First-principles data

Formula  System  Theory  Remark  Result
rearranged OH-terminated amorphous InGaZnO$_4$ after adsorption of 6.9 HCl/nm²  1.16 nm^2 surface supercell  r2SCAN+rVV10  a rebuilt layer, which a real surface needn't reach; from a provisional projection; one patch of a glass that a learned potential made  initial mean ICOHP of intact In–O backbonds, surface In later bonded to 1 added Cl -3.54 eV; mean ICOHP per intact In–O back bond in the modified surface, surface In carrying 1 added Cl -3.38 eV
OH-terminated amorphous HfO$_2$ (6.7 nm⁻² initially) after OH-to-Br exchange of 3.3 nm⁻²  1.20 nm^2 surface supercell  r2SCAN+rVV10  a rebuilt layer, which a real surface needn't reach; from a provisional projection; one patch of a glass that a learned potential made  initial mean ICOHP of intact Hf–O backbonds, surface Hf later bonded to 1 added Br -4.40 eV; mean ICOHP per intact Hf–O back bond in the modified surface, surface Hf carrying 1 added Br -4.42 eV